First-principles data

PET-OMat-S (machine-learned potential) run on NbPdSi (No. 62), Co_Pd center, site fraction 1/8 finished: substitutional energy = 0.16 eV
r2SCAN run on (110)-oriented Mg₂Nb₂O₇ surface (No. 12), 5.2-Å-thick slab finished: electron affinity (EA) = 3.44 eV
PBEsol run on SrGeF (No. 166) finished: calculated band-gap energy = 0.55 eV
SOGGA run on Ti₆Ir₇Al₁₆ (No. 225), Ga_Al center (13-fold site), site fraction 1/16 finished: substitutional energy = 0.49 eV
HSE06 run on B-Nb2O5 (C2/c), Sc substituting for Nb, 1 in 8 finished: a-axis length = 12.88 Å, lattice parameter b = 4.964 Å, c-axis length = 5.605 Å, avg. dopant–NN distance (6 neighbors) = 2.095 Å, atomic volume change ΔΩ/Ω0 = 3.300 %
HSE06 run on (101̄0)-oriented CaPb₂Te₃ surface (No. 164), 11.8-Å-thick slab finished: average nearest-neighbor distance = 3.044 Å, slab thickness between the outermost nuclei = 10.57 Å, shortest interatomic distance d_min = 2.930 Å
HISS run on (101)-oriented Cr₂CoB₂ surface (No. 127), 7.8-Å-thick slab (remark: doubtful) finished: electron affinity (EA) = 3.66 eV
rVV10 run on Bi₄STe₅ (No. 1) finished: calculated largest spacing between adjacent energy levels near the Fermi level = 0.281 eV, calculated highest occupied to lowest unoccupied eigenvalue gap = 0.281 eV
EAM (force field) run on Co₅Ag₃ (No. 44) finished: bulk modulus B = 155 GPa
vdW-DF2 run on CaYIr, (110) film, about 7 Å thick, with Mg for the outermost Ca finished: work function Φ = 3.10 eV
r2SCAN run on CaAl₄ (No. 69) finished: cell volume per atom = 21.0 Å3/atom
r2SCAN+D4 run on Ag4Cu3 (C2/m) finished: N(E) within ~0.2 eV of EF = 0.267 states/eV per atom
HISS run on (100)-oriented IrCo₇Ni₂ surface (No. 12), 6.2-Å-thick slab finished: N(E) within ~0.2 eV of EF = 0.218 states/eV per atom, spin polarization near the Fermi level = 8.43 %, largest on-site spin moment = 2.244 μ_B
rev-vdW-DF2 run on (010)-oriented MgOsO₄ surface (No. 65), 6.5-Å-thick slab finished: work function Φ = 6.12 eV
r2SCAN0 run on In₅GaP₄As₂ (No. 156), As_P⁰ center (site 1 of 4), 36 atoms/cell finished: calculated largest spacing between adjacent energy levels near the Fermi level = 1.859 eV, calculated highest occupied to lowest unoccupied eigenvalue gap = 1.859 eV
r2SCAN+rVV10 run on Mg₂TiGa (No. 123), Xeᵢ⁰ center, 32-atom simulation cell, with respect to the elemental phases finished: energy of formation = 8.73 eV
PBEsol run on Ta11W (Cmmm), (010) surface, 13.9 Å film finished: surface formation energy = 2.65 J m⁻²
r2SCAN run on YbPdPb (P-62m), Au substituting for Pd (next to 3 Pb and 6 Yb), 16.7% Au finished: avg. dopant–NN distance (9 neighbors) = 3.062 Å
PBEsol+DMFT run on Sr₂RuAlO₆ (No. 225), V_Sr⁰ center, 40 atoms/cell (remark: not the ground state) finished: largest long-lived d-shell local moment in the paramagnetic state = 1.766 μ_B, largest instantaneous d-shell magnetic moment = 2.303 μ_B
r2SCAN run on Al₆Ge₅ (No. 167), Au_Ge center (6-fold site), site fraction 1/20 finished: a-axis length = 11.39 Å, c-axis length = 11.77 Å, avg. dopant–NN distance (6 neighbors) = 2.560 Å, atomic volume change ΔΩ/Ω0 = -0.047 %
r2SCAN run on 6H-SiC (P63mc), Mo substituting for Si (site 1 of 3), 4.17% Mo (remark: doubtful) finished: largest on-site spin moment = 1.091 μ_B
SevenNet-0+D3(BJ) (machine-learned potential) run on Hf3TiS4Se4 (Pm) finished: bulk modulus B = 38 GPa
LDA run on Ag2CdGeS4 (Pmn21), Ga substituting for Ag, 1 in 8 (remark: doubtful: it includes the strain energy of another functional's geometry) finished: substitutional energy = 0.30 eV
vdW-DF-C09 run on Ca₂CrTaO₆ (No. 12), Ni_Cr center, site fraction 1/4 (remark: not the ground state) finished: M_tot per cell = 10 μ_B, largest on-site spin moment = 2.482 μ_B
r2SCAN run on (110)-oriented LiMoOsAl surface (No. 216), 4.3-Å-thick slab finished: work function Φ = 3.72 eV
HSE06 run on MgCdSn2As4 (I-4), Au substituting for Cd, 1 in 8 finished: calculated largest spacing between adjacent energy levels near the Fermi level = 0.574 eV, calculated highest occupied to lowest unoccupied eigenvalue gap = 0.000 eV
SevenNet-0+D3(BJ) (machine-learned potential) run on WMo₄S₅Se₅ (No. 8), 2D slab, 1 layer thick finished: energy of cleavage = 0.50 J m⁻²
r2SCAN run on La₂InSi₂ (No. 127), V_Si⁰ center, 30 atoms/cell finished: average outward displacement of the defect's nearest neighbors = 0.058 Å, maximum host-atom displacement = 0.069 Å
N12 run on Ga₂Al₅P₇ (No. 160), Si_P center (site 5 of 7), site fraction 1/21 (remark: doubtful: it includes the strain energy of another functional's geometry) finished: substitutional energy = 2.80 eV
MACE-MPA-0+D3(BJ) (machine-learned potential) run on γ-GaSe (No. 160), Mg_Ga center (site 1 of 2), site fraction 1/14 finished: substitutional energy = -0.15 eV
PBEsol run on CaCuO₂ (No. 123), Cl_O center, site fraction 1/16 finished: substitutional energy = 1.96 eV
r2SCAN run on CoIn₂, slab cut parallel to the (101) plane, ca. 8 Å thick (remark: doubtful: the cells may be in different spin or electronic states, so their differences needn't come from the stated change) finished: N(E) within ~0.2 eV of EF = 0.810 states/eV per atom